First-principles data

gas-phase dissociation Ag(C2H4)⁻ (in loosely held pieces) → Ag⁻ + C2H4 by ωB97M-V//ωB97X-D3(BJ) (remark: not checked against measurements) → dissociation energy at 0 K 0.11 eV
amorphous indium gallium oxide with an atomic In:Ga ratio of 1:5, O atom (bonded to 1 In and 2 Ga; 2.81 Å from the defect) at interstitial H (charge -1; as H on metal; nearest metals Ga at 1.6 Å, In at 2.5 Å, Ga at 3.0 Å, Ga at 3.2 Å and Ga at 3.5 Å) by r²SCAN (remark: such values missed their lab check; a learned potential made the glass; usually not the lowest form at this charge) → quadrupole coupling C_Q of ¹⁷O 6.11 MHz, field-gradient asymmetry η 0.55
(001)-oriented polar orthorhombic Hf$_{0.5}$Zr$_{0.5}$O$_2$ (space group Pca2_1) between short-circuited (110)-oriented molybdenum electrodes, 8 cation planes thick, ordered alloy, bcc Mo strained to fit the film, abrupt single-domain model, polarization counted from cubic fluorite, with 1/2 O added and 1/2 H added for each outermost cation at its top interface, at the top electrode by PBEsol with a finer k-mesh on r²SCAN+rVV10 geometries (remark: the same calculation in r2SCAN+rVV10 missed its lab check; includes any change in the interface's bonding) → change in the electron barrier on polarization switching (pointing away from the electrode minus toward it) 0.27 eV
acetylacetone (enol) adsorbed on fluorinated wurtzite ZnO(10-10), with 11.9 F per nm², coverage 0.75 per nm², intact by RPBE-D3//r²SCAN+rVV10 (remark: not checked against measurements; the surface is metastable, as it has a lower form; at best metastable, as a reacted form is lower in r2SCAN+rVV10; a bond of the surface opens) → adsorption energy (negative if bound) -0.98 eV
third transition state in the aqueous cleavage of the Si-N bond of Si(NH2)3-N(SiH3)2 (a cluster model of silicon nitride) by F⁻ with NH4⁺, 3 further explicit waters, etchant at 1 mol/L, its parts already together, associative path; at this point: Si-F forms by B3LYP-D4/C-PCM → Si-N distance (bond to the leaving group) 1.786 Å, magnitude of the imaginary frequency 141 cm-1, Si-F distance (forming bond) 2.291 Å, angle between the forming bond and the bond to the leaving group 173 degrees
O-precovered Rh(111) (9.9 × 10¹⁴ O cm⁻²): N$_2$* → 2 N*, 1.01 nm² cell by rev-vdW-DF2 (remark: this method missed its lab check on clean surfaces' barriers; the barrier may be too high, as the path starts above the reactants' lowest state; the layer rearranges into a higher form than its reference, and a lower one may exist; the search may have missed a lower arrangement of the layer) → activation barrier from the adsorbed reactant 3.77 eV, energy of the transition state relative to the gas-phase reactant 3.64 eV
dissociation of adsorbed CH$_3$N into adsorbed CH$_3$ and N on Ru(10-15) by RPBE//rev-vdW-DF2 (remark: not checked against measurements) → reaction energy (each species adsorbed separately) -0.41 eV
cubic W (Im-3m), W-site Ta at the energy barrier top for 1/2[11-1] shear on (112) by r²SCAN (remark: not checked against measurements) → segregation energy (on the site nearest the fault plane, negative if bound) 0.033 eV
amorphous Ga-Zn oxide (Ga:Zn = 2:1), O atom (bonded to 2 Ga and 1 Zn; 2.19 Å from the defect) at an O vacancy holding one H (charge -1; as H on metal; the missing O was bonded to 2 Ga and 2 Zn; nearest metals Ga at 1.1 Å, Ga at 1.7 Å, Zn at 2.5 Å, Ga at 3.2 Å and Zn at 3.4 Å) by LAK on r²SCAN geometries (remark: such values missed their lab check; a learned potential made the glass; metals trap two of the electrons, and in HSE06 such forms are almost never as stable as charge +1; includes a lasting rearrangement of the glass) → quadrupole coupling C_Q of ¹⁷O 4.69 MHz
the gas-phase dissociation WCpH⁺ → WH⁺ + Cp by ωB97M-V//ωB97X-D3(BJ) (remark: not checked against measurements) → dissociation energy at 0 K 5.74 eV
Ge (Fd-3m), ordered alloy formed by replacing 1 out of every 8 Ge atoms with Sn, neutral Ge7Sn cell of symmetry P-43m by RPBE → mean lattice constant a (of the host's cell) 5.939 Å
Ir (Fm-3m), interstitial C at the 1/2⟨110⟩ edge dislocation, Burgers vector 1/2⟨110⟩, line along ⟨112⟩, glide plane (111), one defect per 9.4 Å of line by GGA-PBEsol → distance from C to its nearest atom (in the bulk) 2.02 Å, Löwdin charge of C (in the bulk) -0.68 e
amorphous Ga2O3, Ga atom (neighbours O at 1.83, 1.86 and 1.91 Å; nearest metal Ga at 2.74 Å; 1.73 Å from the defect) with the most spin in its sphere at an O vacancy (charge +1; the missing O was bonded to 3 Ga; nearest metals Ga at 1.7 Å, Ga at 1.7 Å, Ga at 1.8 Å, Ga at 3.7 Å and Ga at 3.7 Å) by r²SCAN (remark: a learned potential made the glass; this form is never the stable one in HSE06) → net s spin on the atom (in its PAW sphere) 0.076 electrons, net p spin on the atom (in its PAW sphere) 0.088 electrons, net d spin on the atom (in its PAW sphere) 0.015 electrons
gaseous SiCl(NCO), name: chloro(isocyanato)silicon by ωB97M-V//ωB97X-D3(BJ) → ground-state spin multiplicity 1
a-In–Ga–Zn–O with cation ratio In:Ga:Zn = 5:1:3, O atom (bonded to 3 In and 1 Zn at 1.96 to 2.28 Å), defect-free, quenched sample 2 by HSE06 on r²SCAN geometries (remark: such values missed their lab check; a learned potential made the glass) → quadrupole coupling C_Q of ¹⁷O -1.48 MHz
gas-phase silylation reaction MoO$_2$Br$_2$ + SiH$_2$Cl$_2$ → MoO$_2$(SiHCl$_2$)Br + HBr by ωB97X-D3(BJ) (remark: a species has a lower, rearranged form) → reaction entropy at 298 K and 1 bar -9.0 J/(mol K), zero-point contribution to the reaction enthalpy -7.3 kJ/mol